DFT results

Task: estimate the HSE06 result for rorisite (CaClF).
Answer: theoretical band-gap energy 7.26 eV

Task: estimate the HSE06 result for CsCrO3Cl (P21/c).
Answer: theoretical band-gap energy 4.39 eV

Q: What does HSE06 give for Lu2MgTe4 (Fd-3m)?
A: The theoretical band-gap energy is 1.40 eV.

Task: estimate the HSE06 with spin-orbit coupling result for SrYAgS₃ (C2/m, No. 12).
Answer: theoretical band-gap energy 1.78 eV

Task: estimate the HSE06 result for CsLu3Cu2Te6 (C2/m).
Answer: theoretical band-gap energy 1.03 eV

Q: What does HSE06 give for Y₃GeO₇ (C222₁, No. 20)?
A: The theoretical band-gap energy is 1.64 eV.

Task: estimate the HSE06 result for Y₁₅CrO₁₆(O₂)₈ (Cm, No. 8).
Answer: theoretical band-gap energy 4.39 eV

Task: estimate the r2SCAN+rVV10 result for LaSnO (P4/nmm).
Answer: theoretical band-gap energy 0.00 eV

Q: What does HSE06 give for chalcopyrite NaPN2 (I-42d)?
A: The theoretical band-gap energy is 6.18 eV.

Q: What does r2SCANh give for CaNb2O4 (Pbcm)?
A: The theoretical band-gap energy is 2.07 eV.

Q: What does r²SCAN give for Na₂GeO₃ (Cmc2₁, No. 36)?
A: The theoretical band-gap energy is 3.75 eV.

Q: What does HSE06 give for Ba4AsBr5 (Immm)?
A: The theoretical band-gap energy is 2.20 eV.

Q: What does r²SCAN give for Na₃CaMnN₃ (C2/m, No. 12)?
A: The theoretical band-gap energy is 0.00 eV.

Q: What does DD-r2SCANH with spin-orbit coupling give for Sr₃Ge₂O₇ (I4/mmm, No. 139)?
A: The theoretical band-gap energy is 4.60 eV.

Q: What does HSE06 give for CaYBiSe₄ (P2/m, No. 10)?
A: The theoretical band-gap energy is 1.73 eV.

Q: What does HSE06 give for Mg₄ZnO₅ (R3̄m, No. 166)?
A: The theoretical band-gap energy is 5.31 eV.